Relaxed structures from a DFT study of interstitial H at the coherent twin boundary on (111) in InP (F-43m); a rotation twin

They can include metastable forms, forms that only their symmetry keeps from distorting, and reference structures, such as a clean host or a free molecule. Many lattices were held, and may come from another functional. Learned potentials proposed many of the starting structures, and made any amorphous part.

A periodic cell with the fault and a point defect at one site (1 H, 120 In and 120 P atoms, charge +1), relaxed in r2SCAN:
241
Lattice="12.6145 -7.283 0 0 14.566 0 0 0 34.3467" pbc="T T T"
P 6.327 3.647 2.544
P 2.111 10.91 2.545
P 6.313 -3.642 2.559
P 10.521 -3.643 2.565
P 0.007 -0.002 2.56
P 4.214 -0.002 2.552
P 8.415 0 2.559
P 2.111 3.641 2.561
P 10.522 3.644 2.56
P 0.006 7.281 2.562
P 4.21 7.278 2.561
P 8.417 7.284 2.561
In 8.414 -4.854 3.408
In 6.314 -1.215 3.409
In 10.517 -1.213 3.408
In 0.01 2.425 3.407
In 4.228 2.433 3.38
In 8.421 2.428 3.406
In 2.107 6.068 3.413
In 6.315 6.068 3.408
In 10.518 6.07 3.412
In 0.008 9.71 3.408
In 4.213 9.706 3.406
In 2.113 13.336 3.38
P 8.412 -4.85 5.99
P 6.312 -1.214 5.991
P 10.511 -1.215 5.99
P 0.018 2.42 6.002
P 4.246 2.439 5.957
P 8.425 2.43 5.985
P 2.105 6.067 5.998
P 6.315 6.064 5.989
P 10.517 6.07 5.997
P 0.011 9.711 5.989
P 4.212 9.701 5.986
P 2.116 13.316 5.958
In 2.152 1.19 6.721
In 10.514 -6.063 6.824
In 12.612 -2.429 6.828
In 6.33 1.213 6.844
In 10.524 1.216 6.842
In 4.211 4.856 6.844
In 6.313 8.49 6.842
In 0.005 12.138 6.843
In 4.219 12.123 6.845
In 8.41 -2.425 6.854
In 8.415 4.853 6.852
In 2.109 8.497 6.853
P 2.411 1.043 9.314
P 8.414 -2.43 9.441
P 12.603 -2.354 9.429
P 6.356 1.204 9.431
P 10.52 1.244 9.427
P 4.206 4.862 9.433
P 8.412 4.861 9.438
P 12.609 4.852 9.433
P 2.1 8.492 9.438
P 6.283 8.478 9.428
P 10.439 8.466 9.425
P 4.231 12.11 9.433
H 1.252 1.752 9.719
In 6.314 -1.218 10.31
In 10.474 -1.152 10.309
In 8.429 2.442 10.309
In 4.324 2.47 10.334
In 10.512 6.041 10.333
In 2.126 6.081 10.332
In 6.313 6.066 10.31
In 0.008 9.708 10.31
In 4.2 9.693 10.309
In 8.336 9.713 10.309
In 2.118 13.239 10.336
In 12.097 -4.562 10.523
P 8.401 -4.851 12.882
P 2.099 -1.213 12.892
P 6.305 -1.212 12.879
P 10.503 -1.207 12.882
P 4.204 2.43 12.89
P 8.404 2.431 12.88
P 12.609 2.435 12.88
P 2.098 6.091 12.892
P 6.299 6.071 12.88
P 10.491 6.063 12.892
P 4.199 9.716 12.88
P 12.595 -4.844 12.969
In 4.209 -0.002 13.75
In 6.296 -3.637 13.751
In 10.463 -3.612 13.808
In 8.4 0.008 13.75
In 12.601 0.013 13.752
In 6.31 3.649 13.757
In 10.504 3.633 13.755
In 2.123 3.677 13.751
In 12.593 7.249 13.754
In 4.209 7.295 13.755
In 8.392 7.289 13.752
In 2.097 10.919 13.757
P 12.611 -7.279 16.318
P 6.302 -3.638 16.319
P 4.203 0.003 16.316
P 8.405 0.006 16.318
P 12.61 0.006 16.319
P 2.099 3.644 16.317
P 6.304 3.646 16.322
P 10.508 3.644 16.321
P 4.202 7.287 16.321
P 8.403 7.286 16.319
P 2.098 10.928 16.322
P 10.499 -3.632 16.357
In 4.201 -2.425 17.182
In 8.39 -2.415 17.197
In 2.102 1.215 17.179
In 6.304 1.218 17.183
In 10.507 1.217 17.185
In 0.002 4.865 17.185
In 4.202 4.86 17.183
In 8.406 4.858 17.183
In 12.61 4.857 17.184
In 2.099 8.5 17.183
In 6.303 8.502 17.185
In 10.505 8.492 17.186
P 2.1 1.218 19.747
P 10.51 -6.067 19.753
P 4.203 -2.423 19.75
P 8.404 -2.422 19.761
P 6.305 1.218 19.75
P 10.51 1.218 19.752
P 0 4.86 19.752
P 4.202 4.859 19.75
P 8.408 4.859 19.751
P 12.612 4.86 19.751
P 2.1 8.501 19.75
P 6.305 8.501 19.752
In 8.407 -4.853 20.612
In 12.613 -4.852 20.609
In 2.101 -1.21 20.61
In 6.302 -1.208 20.616
In 10.511 -1.21 20.612
In 4.202 2.431 20.609
In 8.407 2.431 20.61
In 12.613 2.431 20.61
In 2.102 6.074 20.612
In 6.305 6.072 20.61
In 10.51 6.071 20.613
In 4.202 9.715 20.61
P 8.409 -4.852 23.181
P 2.101 -1.21 23.179
P 6.305 -1.209 23.184
P 10.512 -1.21 23.181
P -0.001 2.432 23.178
P 4.203 2.431 23.179
P 8.408 2.431 23.18
P 2.101 6.073 23.181
P 6.306 6.073 23.179
P 10.511 6.073 23.181
P -0.001 9.715 23.179
P 4.203 9.715 23.179
In 6.306 -3.638 24.041
In 10.511 -3.638 24.042
In -0.001 0.004 24.04
In 4.203 0.004 24.043
In 8.409 0.004 24.042
In 2.101 3.645 24.04
In 6.306 3.645 24.041
In 10.511 3.644 24.041
In -0.001 7.287 24.041
In 4.204 7.287 24.041
In 8.408 7.286 24.042
In 2.101 10.928 24.042
P 6.308 -3.639 26.62
P 10.512 -3.639 26.621
P 0.001 0.004 26.619
P 4.205 0.003 26.621
P 8.411 0.003 26.62
P 2.103 3.643 26.618
P 6.307 3.644 26.62
P 10.513 3.644 26.619
P 0 7.286 26.62
P 4.205 7.286 26.619
P 8.41 7.286 26.62
P 2.103 10.928 26.62
In 8.41 -4.852 27.474
In 2.103 -1.211 27.473
In 6.309 -1.211 27.472
In 10.513 -1.211 27.474
In 0.001 2.431 27.473
In 4.205 2.431 27.473
In 8.41 2.431 27.472
In 2.103 6.071 27.471
In 6.307 6.072 27.473
In 10.513 6.073 27.471
In 0 9.714 27.473
In 4.205 9.713 27.472
P 8.411 -4.853 30.048
P 2.105 -1.211 30.047
P 6.311 -1.213 30.046
P 10.514 -1.211 30.048
P 0.002 2.43 30.047
P 4.207 2.429 30.047
P 8.413 2.43 30.046
P 2.104 6.069 30.045
P 6.309 6.071 30.047
P 10.515 6.073 30.045
P 0.002 9.713 30.047
P 4.207 9.711 30.046
In 10.514 -6.066 30.899
In 4.208 -2.426 30.895
In 8.413 -2.426 30.9
In 2.105 1.216 30.899
In 6.311 1.215 30.896
In 10.515 1.217 30.9
In 0.002 4.857 30.899
In 4.207 4.857 30.898
In 8.414 4.859 30.895
In 2.105 8.496 30.895
In 6.309 8.498 30.9
In 0.002 12.141 30.898
P 10.516 -6.068 33.477
P 4.211 -2.428 33.472
P 8.416 -2.428 33.478
P 2.107 1.215 33.477
P 6.314 1.214 33.472
P 10.517 1.215 33.478
P 0.004 4.856 33.477
P 4.209 4.855 33.475
P 8.419 4.859 33.471
P 2.107 8.492 33.472
P 6.311 8.496 33.478
P 0.006 12.14 33.475
In 6.312 -3.641 34.326
In 10.518 -3.642 34.329
In 0.004 0.002 34.326
In 4.212 -0.001 34.32
In 8.415 0.001 34.326
In 2.106 3.642 34.326
In 6.317 3.644 34.314
In 10.519 3.644 34.327
In 0.005 7.283 34.328
In 4.209 7.281 34.327
In 8.415 7.284 34.328
In 2.109 10.92 34.314

A periodic cell with the fault and a point defect at one site (1 H, 120 In and 120 P atoms, charge +1), relaxed in r2SCAN:
241
Lattice="12.6145 -7.283 0 0 14.566 0 0 0 34.3467" pbc="T T T"
P 6.308 -3.634 2.562
P 10.513 -3.634 2.562
P 0 0.008 2.562
P 4.205 0.008 2.564
P 8.41 0.008 2.562
P 12.612 0.01 2.559
P 2.104 3.649 2.563
P 6.307 3.649 2.563
P 10.513 3.649 2.562
P 4.205 7.289 2.559
P 8.413 7.293 2.559
P 2.103 10.931 2.562
In 8.411 -4.847 3.412
In 2.102 -1.207 3.41
In 6.309 -1.207 3.41
In 10.513 -1.206 3.412
In 0.001 2.436 3.411
In 4.206 2.435 3.415
In 8.41 2.436 3.411
In 2.098 6.079 3.404
In 6.312 6.079 3.405
In 10.513 6.077 3.412
In 0.001 9.72 3.413
In 4.206 9.716 3.408
P 8.414 -4.845 5.992
P 2.103 -1.207 5.99
P 6.31 -1.207 5.99
P 10.514 -1.205 5.992
P 0 2.438 5.991
P 4.207 2.441 5.997
P 8.414 2.437 5.99
P 2.095 6.084 5.982
P 6.318 6.084 5.982
P 10.514 6.078 5.992
P 0 9.721 5.992
P 4.206 9.716 5.987
In 10.515 -6.061 6.846
In 4.207 -2.423 6.833
In 8.413 -2.418 6.846
In 2.101 1.222 6.838
In 6.314 1.221 6.837
In 10.514 1.222 6.845
In 0.001 4.864 6.846
In 4.207 4.884 6.816
In 8.413 4.864 6.845
In 2.103 8.508 6.844
In 6.311 8.51 6.843
In 0 12.148 6.846
P 10.516 -6.063 9.433
P 8.412 -2.417 9.436
P 12.613 -2.422 9.435
P 2.097 1.218 9.432
P 6.32 1.216 9.432
P 10.515 1.22 9.433
P 4.208 4.909 9.4
P 8.417 4.861 9.434
P 2.102 8.506 9.431
P 6.314 8.508 9.431
P 0.002 12.149 9.436
P 4.206 12.125 9.424
In 4.21 2.469 10.157
In 8.415 -4.847 10.279
In 12.611 -4.845 10.287
In 2.119 -1.217 10.257
In 6.294 -1.219 10.259
In 10.513 -1.204 10.29
In 8.42 2.438 10.287
In 2.092 6.082 10.283
In 6.323 6.084 10.282
In 10.515 6.079 10.29
In 0.001 9.719 10.28
In 4.207 9.7 10.292
P 4.213 2.781 12.74
P 8.443 -4.865 12.858
P 12.611 -4.86 12.868
P 6.368 -1.263 12.853
P 10.509 -1.215 12.868
P 8.42 2.424 12.867
P 12.588 2.415 12.859
P 2.093 6.11 12.863
P 6.327 6.117 12.862
P 10.522 6.066 12.869
P 4.208 9.713 12.871
P 2.045 13.302 12.852
H 4.243 1.438 13.194
In 10.517 -3.635 13.743
In 12.597 0.005 13.741
In 10.515 3.646 13.744
In 4.208 7.29 13.743
In 8.436 7.291 13.741
In 2.071 10.859 13.74
In 6.344 10.859 13.74
In 12.595 -7.273 13.765
In 8.433 0.011 13.763
In 2.016 3.716 13.766
In 6.404 3.724 13.763
In 4.205 -0.59 13.948
P 10.519 -3.651 16.313
P 8.428 -0.018 16.323
P 2.106 3.636 16.323
P 6.312 3.636 16.321
P 10.513 3.631 16.314
P 0.005 7.273 16.312
P 4.209 7.278 16.312
P 8.413 7.274 16.312
P 12.603 7.265 16.325
P 2.105 10.912 16.314
P 6.311 10.912 16.314
P 4.208 -0.025 16.397
In 8.417 -2.448 17.185
In 12.612 -2.432 17.19
In 2.067 1.21 17.184
In 6.349 1.211 17.183
In 10.527 1.208 17.186
In 4.209 4.856 17.182
In 8.42 4.851 17.189
In 2.105 8.483 17.183
In 6.312 8.483 17.182
In 10.504 8.492 17.188
In 0 12.118 17.186
In 4.208 12.08 17.24
P 2.104 1.209 19.75
P 6.308 1.209 19.748
P 4.207 4.852 19.749
P 8.413 -2.436 19.752
P 10.514 1.209 19.753
P 0.002 4.85 19.755
P 8.411 4.85 19.754
P 2.103 8.49 19.751
P 6.311 8.49 19.75
P 10.513 8.492 19.753
P 0 12.131 19.753
P 4.208 12.122 19.789
In 6.318 -1.217 20.618
In 10.514 -1.218 20.615
In 0 2.423 20.616
In 4.206 2.426 20.611
In 8.412 2.423 20.614
In 2.104 6.064 20.614
In 6.309 6.064 20.615
In 10.513 6.065 20.615
In 0.002 9.704 20.617
In 4.207 9.687 20.629
In 8.411 9.704 20.618
In 2.097 13.348 20.618
P 6.308 -1.215 23.184
P 10.512 -1.216 23.182
P 0 2.425 23.183
P 4.205 2.425 23.178
P 8.409 2.425 23.181
P 2.103 6.066 23.181
P 6.307 6.067 23.182
P 10.512 6.067 23.182
P 0 9.708 23.184
P 4.204 9.704 23.192
P 8.41 9.708 23.184
P 2.102 13.351 23.184
In 10.512 -3.643 24.047
In 4.205 -0.001 24.047
In 8.411 -0.002 24.049
In 2.103 3.639 24.046
In 6.306 3.639 24.044
In 10.511 3.639 24.047
In 0 7.28 24.046
In 8.409 7.28 24.048
In 12.613 7.281 24.048
In 2.101 10.922 24.049
In 6.307 10.922 24.047
In 4.204 7.276 24.053
P 6.307 -3.64 26.623
P 10.512 -3.641 26.623
P -0.001 0.001 26.624
P 4.205 0.001 26.623
P 8.409 0.001 26.625
P 2.103 3.642 26.622
P 6.307 3.642 26.621
P 10.512 3.642 26.623
P 0 7.283 26.622
P 4.204 7.283 26.628
P 8.409 7.283 26.624
P 2.102 10.926 26.625
In 8.41 -4.854 27.478
In 2.102 -1.212 27.479
In 6.307 -1.213 27.479
In 10.512 -1.213 27.479
In 0 2.429 27.478
In 4.205 2.429 27.479
In 8.409 2.429 27.478
In 2.101 6.069 27.48
In 6.307 6.069 27.479
In 10.512 6.07 27.479
In -0.001 9.711 27.479
In 4.205 9.712 27.479
P 8.408 -4.851 30.05
P -0.001 2.432 30.05
P 2.101 -1.21 30.051
P 6.305 -1.21 30.051
P 10.511 -1.21 30.051
P 4.203 2.431 30.05
P 8.407 2.432 30.05
P 12.613 2.431 30.05
P 2.1 6.073 30.051
P 6.306 6.072 30.051
P 10.51 6.073 30.051
P 4.204 9.715 30.051
In 10.511 -6.065 30.903
In 4.203 -2.423 30.906
In 8.408 -2.423 30.905
In 12.613 -2.424 30.906
In 2.101 1.218 30.905
In 6.306 1.218 30.905
In 10.51 1.218 30.904
In 4.203 4.859 30.905
In 8.408 4.859 30.906
In 12.613 4.859 30.904
In 2.101 8.501 30.904
In 6.306 8.501 30.904
P 10.513 -6.061 33.478
P 4.204 -2.42 33.481
P 8.409 -2.421 33.48
P 2.102 1.221 33.48
P 6.306 1.22 33.48
P 10.51 1.222 33.478
P 0 4.862 33.48
P 4.204 4.862 33.479
P 8.409 4.862 33.48
P 2.102 8.504 33.478
P 6.307 8.504 33.479
P -0.001 12.145 33.479
In 6.307 -3.635 34.331
In 10.512 -3.634 34.331
In -0.001 0.007 34.331
In 4.204 0.008 34.333
In 8.409 0.007 34.331
In 12.613 0.009 34.329
In 2.102 3.648 34.332
In 6.307 3.648 34.332
In 10.512 3.649 34.331
In 4.205 7.29 34.329
In 8.41 7.292 34.329
In 2.102 10.932 34.331

A periodic cell with the fault and a point defect at one site (1 H, 120 In and 120 P atoms, charge +1), relaxed in r2SCAN:
241
Lattice="12.6145 -7.283 0 0 14.566 0 0 0 34.3467" pbc="T T T"
P 10.505 -3.636 2.553
P -0.001 0.001 2.554
P 4.204 0.005 2.567
P 8.409 0.001 2.555
P 12.607 0.005 2.553
P 2.105 3.641 2.567
P 6.303 3.641 2.567
P 10.517 3.647 2.553
P 4.204 7.284 2.555
P 8.415 7.288 2.553
P 2.102 10.919 2.553
P 6.306 10.918 2.553
In 8.409 -4.854 3.41
In 12.606 -4.851 3.393
In 6.308 -1.221 3.392
In 10.509 -1.211 3.408
In 4.204 2.429 3.43
In 8.417 2.432 3.392
In 2.095 6.077 3.392
In 6.313 6.077 3.392
In 10.513 6.072 3.408
In -0.001 9.712 3.41
In 4.204 9.71 3.408
In 2.1 13.346 3.393
P 8.409 -4.855 5.99
P 12.591 -4.845 5.971
P 6.31 -1.238 5.971
P 10.507 -1.211 5.988
P 4.204 2.428 6.036
P 8.432 2.437 5.971
P 2.082 6.085 5.971
P 6.326 6.085 5.971
P 10.515 6.072 5.989
P -0.001 9.711 5.99
P 4.204 9.706 5.988
P 2.098 13.328 5.971
In 12.608 -2.424 6.84
In 2.053 1.186 6.787
In 6.355 1.186 6.787
In 4.204 4.913 6.786
In 8.415 4.859 6.84
In 4.204 12.132 6.839
In 8.415 -2.432 6.853
In 10.519 1.212 6.853
In 12.608 4.851 6.853
In 2.1 8.505 6.853
In 6.308 8.505 6.852
In 10.504 8.495 6.853
P 10.513 -6.066 9.439
P 8.407 -2.429 9.439
P 12.597 -2.418 9.425
P 2.031 1.172 9.395
P 6.379 1.172 9.395
P 10.511 1.217 9.439
P 4.205 4.938 9.393
P 8.427 4.865 9.426
P 2.1 8.494 9.439
P 6.31 8.494 9.438
P 0.003 12.137 9.439
P 4.205 12.118 9.425
In 4.204 2.427 9.589
In 8.41 -4.856 10.302
In 12.589 -4.824 10.306
In 6.292 -1.251 10.305
In 10.498 -1.206 10.306
In 8.434 2.459 10.305
In 2.063 6.075 10.305
In 6.346 6.075 10.305
In 10.526 6.077 10.306
In 0 9.71 10.302
In 4.205 9.694 10.306
In 2.117 13.314 10.305
H 4.213 2.44 11.805
P 8.412 -4.855 12.875
P 12.607 -4.859 12.876
P 6.318 -1.221 12.875
P 10.514 -1.214 12.877
P 8.421 2.425 12.876
P 2.103 6.08 12.875
P 6.311 6.08 12.876
P 10.515 6.069 12.877
P 0.002 9.711 12.875
P 4.207 9.711 12.877
P 2.096 13.345 12.876
P 4.208 2.428 13.224
In 10.504 -3.638 13.746
In 12.609 0.007 13.746
In 10.524 3.645 13.747
In 8.42 7.29 13.747
In 2.102 10.914 13.746
In 6.311 10.914 13.746
In 4.207 -0.105 13.806
In 8.417 -0.002 13.75
In 2.015 3.694 13.808
In 6.399 3.694 13.809
In 4.207 7.289 13.75
In 12.612 7.281 13.751
P 6.31 -3.641 16.316
P 10.515 -3.639 16.316
P 0.001 0 16.317
P 8.415 0 16.317
P 10.516 3.644 16.316
P 0.002 7.284 16.316
P 4.208 7.287 16.317
P 8.414 7.284 16.316
P 2.106 10.925 16.316
P 4.208 -0.014 16.359
P 2.092 3.651 16.361
P 6.324 3.651 16.362
In 10.513 -6.065 17.181
In 8.411 -2.429 17.181
In 12.6 -2.416 17.205
In 2.096 1.21 17.193
In 6.32 1.21 17.193
In 10.516 1.217 17.18
In 4.208 4.868 17.194
In 8.43 4.867 17.206
In 2.102 8.498 17.181
In 6.313 8.498 17.181
In 0.004 12.137 17.181
In 4.208 12.12 17.204
P 10.516 -6.066 19.75
P 8.412 -2.426 19.749
P 10.515 1.217 19.749
P 2.105 8.498 19.75
P 6.311 8.498 19.749
P 0.004 12.14 19.75
P 12.611 -2.422 19.767
P 2.104 1.215 19.759
P 6.312 1.215 19.759
P 4.208 4.859 19.759
P 8.42 4.861 19.768
P 4.208 12.133 19.767
In 8.413 -4.853 20.611
In 2.104 -1.214 20.615
In 6.312 -1.214 20.615
In 10.508 -1.208 20.618
In 0.001 2.43 20.616
In 4.208 2.43 20.614
In 8.416 2.43 20.616
In 2.104 6.073 20.616
In 6.312 6.074 20.616
In 10.522 6.075 20.619
In 0.003 9.713 20.611
In 4.208 9.705 20.618
P 8.412 -4.852 23.18
P 2.105 -1.211 23.184
P 6.311 -1.211 23.184
P 10.512 -1.209 23.186
P 0.002 2.43 23.184
P 4.207 2.431 23.182
P 8.413 2.43 23.184
P 2.105 6.073 23.184
P 6.31 6.073 23.184
P 10.517 6.074 23.186
P 0.003 9.714 23.18
P 4.207 9.71 23.186
In 6.31 -3.639 24.043
In 10.514 -3.638 24.044
In 0.004 0.004 24.048
In 4.207 0.002 24.044
In 8.411 0.004 24.049
In 2.105 3.645 24.044
In 6.31 3.645 24.043
In 10.515 3.645 24.044
In 0.002 7.287 24.043
In 4.207 7.284 24.049
In 8.413 7.287 24.044
In 2.105 10.927 24.044
P 6.309 -3.638 26.621
P 10.514 -3.638 26.622
P 0.002 0.004 26.625
P 4.207 0.004 26.621
P 8.411 0.004 26.626
P 2.104 3.645 26.621
P 6.309 3.645 26.621
P 10.514 3.645 26.622
P 0.002 7.287 26.621
P 4.206 7.286 26.626
P 8.411 7.287 26.622
P 2.104 10.928 26.622
In 8.411 -4.851 27.474
In 2.105 -1.21 27.475
In 6.308 -1.21 27.475
In 10.515 -1.21 27.475
In 0.002 2.432 27.475
In 4.207 2.432 27.474
In 8.411 2.432 27.475
In 2.103 6.072 27.475
In 6.31 6.072 27.475
In 10.513 6.072 27.475
In 0.002 9.714 27.474
In 4.207 9.715 27.475
P 8.41 -4.852 30.047
P 2.104 -1.21 30.049
P 6.307 -1.21 30.049
P 10.514 -1.211 30.049
P 0.001 2.432 30.048
P 4.205 2.431 30.048
P 8.409 2.431 30.049
P 2.103 6.072 30.049
P 6.308 6.071 30.049
P 10.511 6.072 30.049
P 0.001 9.714 30.047
P 4.205 9.716 30.049
In 10.513 -6.066 30.897
In 4.205 -2.423 30.903
In 8.41 -2.424 30.897
In 2.104 1.218 30.9
In 6.307 1.217 30.9
In 10.512 1.217 30.897
In 0.002 4.858 30.903
In 4.205 4.858 30.9
In 8.409 4.858 30.903
In 2.103 8.5 30.897
In 6.308 8.5 30.897
In 0.001 12.142 30.897
P 10.512 -6.065 33.473
P 4.204 -2.422 33.48
P 8.407 -2.425 33.473
P 2.102 1.217 33.477
P 6.306 1.216 33.477
P 10.51 1.218 33.473
P 0.002 4.856 33.48
P 4.204 4.858 33.477
P 8.406 4.856 33.48
P 2.101 8.498 33.473
P 6.307 8.497 33.473
P 0.001 12.141 33.473
In 12.613 -7.281 34.322
In 6.307 -3.642 34.321
In 10.509 -3.638 34.322
In 4.204 0.007 34.331
In 8.41 0.002 34.323
In 12.612 0.004 34.321
In 2.105 3.642 34.331
In 6.303 3.642 34.331
In 10.514 3.645 34.322
In 4.204 7.286 34.323
In 8.411 7.287 34.322
In 2.102 10.925 34.322
